Computed values

When Cl on F's site in Ge3F8 (P21/c) (site 4e at 0.02 0.56 0.36, in the growth that favours it most) is calculated with r²SCAN+rVV10 with HSE06 band edges, the defect formation energy at mid-gap is 0.64 eV.

When Li incorporated on the Zn sublattice (Li_{Zn}) in ordered ZnSe0.5S0.5 (R3m, #160) (lattice site 3a (0 0 0.49), growth environment most favourable for its incorporation) is calculated with r²SCAN with HSE06 band edges, the defect formation energy at mid-gap is -0.22 eV.